Calculated properties

the reaction CHNH2* → NH2* + CH* on Si-terminated HfSi(210) (axes b < c < a) by harmonic transition-state theory on rev-vdW-DF2 (remark: this method missed its lab check on barriers) → log₁₀ of the forward rate constant k_f (s⁻¹) at 200 °C 4.6, log₁₀ of the forward rate constant k_f (s⁻¹) at 300 °C 6.2, log₁₀ of the forward rate constant k_f (s⁻¹) at 400 °C 7.4, lg(k_rev/s⁻¹) at 300 °C, site-normalised, unit coverages 2.6
isolated slab with 8 metal-atom layers built from bulk P42/nmc ZrO2 in the (100) orientation, indexing cell 3.6 Å × 3.6 Å × 5.2 Å, HCl uptake of 1 per 37 Å² per side by r²SCAN+rVV10 (remark: not checked against measurements) → surface stress component parallel to the 5.20 Å lattice vector (positive = tensile) -1.14 N/m, surface stress in the in-plane direction orthogonal to the 5.20 Å edge of the surface cell (positive values tensile) 2.20 N/m, surface shear stress magnitude along the 5.20 Å cell vector 0.04 N/m
YAl3N4 in Cm, interstitial Ru atom (Ru(i)), ordered alloy by r²SCAN (remark: the guest may have taken a host atom's site; this charge state isn't settled) → nearest-neighbour Ru–N distance, charge state +2 1.95 Å
Zn in place of one Si atom 2.1 Å below the Sc-terminated ScSi(010) surface, axes c < a < b by rev-vdW-DF2 (remark: this method missed its lab check on pure metals; run without spin, though it may be magnetic; reference state: run without spin, though it may be magnetic) → energy of the impurity at this site relative to the same kind of site 5.4 Å deep (negative means more stable here) -0.16 eV
[Mn(H3SiO4)(H2O)5]⁺ in aqueous solution, octahedral, sextet, ligand bound by 1 O, protonated at O ×3; ligand, in any protonation state: silicate by B3LYP-D4/C-PCM with no outer waters → highest harmonic vibrational frequency 3834 cm-1
surface-bound CH3 on the (111) facet of molybdenum, slab cell with a surface area of 1.2 nm² by optB88-vdW//rev-vdW-DF2 → mean adsorption energy per adsorbate at 0.8 per nm² (negative values mean binding) -2.38 eV, mean adsorption energy per adsorbate at 3.3 per nm² (negative values mean binding) -2.42 eV, mean adsorption energy per adsorbate at 5.8 per nm² (negative values mean binding) -2.41 eV, mean adsorption energy per adsorbate at 7.5 per nm² (negative values mean binding) -2.35 eV, mean adsorption energy per adsorbate at 9.2 per nm² (negative values mean binding) -2.19 eV, mean adsorption energy per adsorbate at 10.0 per nm² (negative values mean binding) -2.06 eV
amorphous InGaZnO4 of low density (5.24 g/cm³), O atom (bonded to 2 Ga and 1 Zn; 3.11 Å from the defect) at an O vacancy holding one H (charge +1; as H on metal; the missing O was bonded to 2 In, 1 Ga and 1 Zn; nearest metals Ga at 1.8 Å, Zn at 2.0 Å, In at 2.5 Å, In at 3.1 Å and In at 3.7 Å) by r²SCAN (remark: such values missed their lab check; a learned potential made the glass) → ¹⁷O quadrupolar coupling constant C_Q 4.69 MHz, quadrupole asymmetry parameter η 0.63
elementary step CH3CHCHC* → CH2CHCHC* + H* on the Si-terminated (210) surface of TiSi (cell with b < c < a) by rev-vdW-DF2 → breaking C-H bond distance at the TS 1.76 Å, ν‡ (magnitude of the imaginary frequency, fixed slab) 572 cm-1, net Bader charge of the adsorbate at the transition state -1.88 e, ZPVE correction to the forward barrier height -0.15 eV
antipolar orthorhombic (Pbca) HfO2 with Ca on 3.12% of the cation sites and compensating vacancies on 1.56% of the O sites, clamped to the polar phase's (001) plane at -2% biaxial strain, in its own lowest orientation, one quasi-random Hf31CaO63 cell by r²SCAN+rVV10 → volume per cation site 33.05 Å³, mean of the two in-plane normal stresses (positive in tension) -0.2 GPa
thermal ALD of rhodium on Rh(111) with Rh(CH2CHCH2)(CO)2 as the precursor, followed by HI and then H2, doses: 10 Pa for 2 s then 100 Pa for 10 s then 100 Pa for 10 s, with 5 s purges by a mean-field microkinetic model on r²SCAN+rVV10//rev-vdW-DF2 (worse than guessing on published processes) (remark: this model missed its lab check; the model has no sink for the precursor's carbon, so any that stays limits growth; the slab's lower magnetic state isn't used; no growth of Rh; that may be false, as this functional puts deposition too far uphill) → net Rh deposition per ALD cycle at 100 °C 0.044 atoms/nm²
solid phase of Ti(C5H5)2Cl2, hypothetical P-1 molecular crystal with 4 formula units in the primitive cell, packing taken from the Zr analog by r²SCAN+rVV10//rev-vdW-DF2 (remark: the same calculation in rev-vdW-DF2 missed its lab check on differences between like compounds) → ΔE_sub (static, no vibrations) 120.5 kJ/mol, molar sublimation enthalpy Δ_subH_m(298 K) 115.4 kJ/mol
clean Si(100)-p(2×2) surface with asymmetric dimers, Si atom (bonded to O and 3 C) of intact adsorbed SiMe3(OH), coverage 0.85 × 10¹⁴ cm⁻² by PBEsol ΔSCF on r²SCAN+rVV10 geometries (remark: its lab check passed, but had no case like this; at best metastable, as a reacted form is lower) → Si 2p3/2 core-electron binding energy (CEBE) from the adsorbate-free substrate's vacuum level on a scale anchored to one measured line 106.95 eV, Si 2p3/2 BE shift from the substrate signal 2.61 eV
reaction SiHClI⁺(g) → SiClI⁺(g) + H(g) by ωB97M-V//ωB97X-D3(BJ) (remark: not checked against measurements) → dissociation energy at 0 K 3.56 eV
orthorhombic nickel monosilicide in Pnma, Fe dopant on a Ni site (Fe(Ni)) by PBEsol (remark: not checked against measurements) → defect relaxation volume -0.3 Å³, formation energy sensitivity to equibiaxial tensile strain in the (001) plane, ∂E_form/∂ε 55 meV/%, dE_f/dε (uniaxial stress ∥ [100], tensile ε > 0) -2 meV/%
polar orthorhombic ZrO2 (space group 29) with cation-site Ca at 3.12% and compensating O vacancies on 1.56% of the O sublattice, (001) film, -2% biaxial strain, one Zr31CaO63 SQS by r²SCAN+rVV10 (remark: not checked against measurements) → tr(ε^S)/3 (static, relative) 23.6, static dielectric constant normal to the film at fixed strain 27.1, direction-averaged optical permittivity 4.99, low-frequency dielectric constant along [100], the long axis, at constant strain 20.0, static relative permittivity ε_r along the b axis at constant strain 23.7, ε_cc(0) at fixed strain, c being the polar axis 27.1
transition state for O penetration into the Si-terminated CoSi2(111) surface, the most weakly bound atom of an adsorbed layer of 4.0 O atoms/nm² (2 per cell), with the others left on the surface, between its most stable site up to 2.58 Å deep and that 2.58 to 5.16 Å deep by rev-vdW-DF2 → nearest O–Si separation 1.70 Å